DFT results

InAl2P3 (No. 156), using the InAl2As3 cell parameters
functional: DFT (PBEsol)
theoretical band gap: 1.19 eV

Si5CGe4 (R3m), +1% uniaxial strain along [1-100]
functional: PET-OMAD-S (machine-learned potential)
energy relative to the unstrained cell: 0.762 meV/atom
uniaxial stress, positive in tension: 1.242 GPa